Compound	Symmetry	Case	Functional	Remark	Result
Ti-Ir-Ga compound TiIrGa5	P4/mmm	gallium-site silicon (11-fold site), doped with 20% silicon	r2SCAN	-	average DOS within approximately ±0.4 eV of the Fermi level 0.430 states/eV per atom
V-Ir-In compound VIr3In2	P4/mmm	(1 0 1) slab, 8.4 Å thick	vdW-DF-cx	doubtful: it includes the strain energy of another functional's geometry	specific surface energy 2.4 J/m^2
Mg-Pt-Sn compound Mg2PtSn	P6_3/mmc	(11-20) slab, 11.5 Å thick	r2SCAN	-	specific surface energy 0.9 J/m^2
Ti8SiC3	R-3m	titanium-site zirconium (3-fold site), on 1 of 16 sublattice sites	r2SCAN	-	average DOS within approximately ±0.4 eV of the Fermi level 0.641 states/eV per atom
tantalum iridium silicide (TaIrSi)	P2_1/m	silicon-site zinc (next to 5 Ir and 4 Ta), on 1 of 12 sublattice sites	HSE06	doubtful: it includes the strain energy of another functional's geometry	substitution energy 2.2 eV
Al3PAs2	Cmc2_1	(1 1 0) slab, 11.9 Å thick	PBEsol	-	VBM depth below vacuum 5.5 eV
NaTi7Al4N4	P-3m1	middle pair	PET-OMAD-S (machine-learned potential)	-	E_int of the pair (< 0 for attraction) 0.341 eV
Pt6SiGe	I-42m	-	HSE12s	-	volume per atom 15 Å³ per atom
Ti-Rh compound TiRh2	Pnma	(1 0 0) slab, 10.5 Å thick	r2SCAN-L	-	average DOS within approximately ±0.2 eV of the Fermi level 0.769 states/eV per atom
potassium tin bromide (K2SnBr4)	C2/m	(1 0 0) slab, 18.6 Å thick	N12	-	EA 2.4 eV
In2BPAs2	Imm2	-	r2SCAN	-	volume per atom 22 Å³ per atom
Cs6Fe2O5	Cm	Al substituting for Fe (site 1 of 2), 1 in 4	r2SCAN	-	total spin magnetic moment of the cell 3 μB; largest local magnetic moment (spin contribution) 3.195 μB
HfZr4CN4	I4mm	zirconium-site titanium (site 3 of 4), on 1 of 20 sublattice sites	HSE06	-	substitution energy 0.5 eV
TiNiGeSi	Pmn2_1	(1 0 0) slab, 5.8 Å thick	vdW-DF-cx	-	average DOS within approximately ±0.2 eV of the Fermi level 0.806 states/eV per atom
ordered Mg0.25Hg0.25Zn0.5S	Cm	-	r2SCAN	-	Debye characteristic temperature from elastic data 273.5 K
Mn4AuSiC2	P-6m2	neutral silicon antisite on the manganese site (site 1 of 2), 32-atom supercell	r2SCAN	-	average DOS within approximately ±0.4 eV of the Fermi level 0.417 states/eV per atom; spin polarisation of the electronic states near the Fermi level -24.44 %; total spin magnetic moment of the cell 39.32 μB; largest local magnetic moment (spin contribution) 2.917 μB
Sr-Ni-Ga compound SrNi2Ga9	P6/mmm	gallium-site indium (2-fold site), on 1 of 18 sublattice sites	HSE06	-	average DOS within approximately ±0.4 eV of the Fermi level 0.283 states/eV per atom
barium copper telluride (BaCu2Te2)	Pnma	(0 1 0) slab, 8.8 Å thick	r2SCAN	-	computed band-gap energy 1.3 eV
Hf3Zr3GaBi2	P-62m	neutral Hf-on-Zr antisite, 27-atom cell	PBEsol	-	average DOS within approximately ±0.4 eV of the Fermi level 0.425 states/eV per atom
lithium aluminum gallium oxide (Li3AlGa2O6)	C2/m	-	evGW0@r2SCAN	-	computed band-gap energy 7.4 eV
CdZn2Te3	Cmc21	-	r2SCAN	-	electron effective mass m* 0.11 mₑ
ordered Sr0.5Ca0.5InAlTe2.5Se1.5	P1	-	PBEsol	-	ΔH_f -0.9 eV/atom
calcium titanium nitride (Ca4TiN4)	P-1	titanium-site tantalum, on 1 of 4 sublattice sites	PBEsol	doubtful	total spin magnetic moment of the cell 0.109 μB; largest local magnetic moment (spin contribution) 0.009 μB
Cs2GeCl5Br	I4mm	(1 0 0) slab, 7.3 Å thick	MACE-MPA-0 (machine-learned potential)	-	specific surface energy 0.1 J/m^2
Ca-Pt-Au compound Ca2PtAu	Amm2	-	HSE06	-	average DOS within approximately ±0.4 eV of the Fermi level 0.321 states/eV per atom
La2AgSn2	-	(100) film, about 8 Å thick (on the ordered crystal's own axes), with Y for the outermost La	HSE06	-	WF 3.2 eV
TaNb2WS2O6	Cm	-	r2SCAN+D3(BJ)	-	ΔH_f -2.1 eV/atom
KScSe2	P-3m1	(10-10) surface, 13.6 Å film	r2SCAN	-	EA 3.2 eV
calcium pyroniobate	C2/m	(1 1 0) slab, 16.4 Å thick	HSE06	-	specific surface energy 0.7 J/m^2
Co-Pt-Ni compound CoPtNi2	I4/mmm	cobalt-site copper, on 1 of 8 sublattice sites	r2SCAN+rVV10	-	average DOS within approximately ±0.4 eV of the Fermi level 0.977 states/eV per atom; spin polarisation of the electronic states near the Fermi level -70.93 %; total spin magnetic moment of the cell 30.05 μB; largest local magnetic moment (spin contribution) 2.095 μB
hafnium titanium carbide (HfTi2C2)	R-3m	(11-20) slab, 6.3 Å thick	SevenNet-l3i5 (machine-learned potential)	-	specific surface energy 2.6 J/m^2
Ti2TaMn	P4/mmm	-	BEEF-vdW	-	average DOS within approximately ±0.4 eV of the Fermi level 1.111 states/eV per atom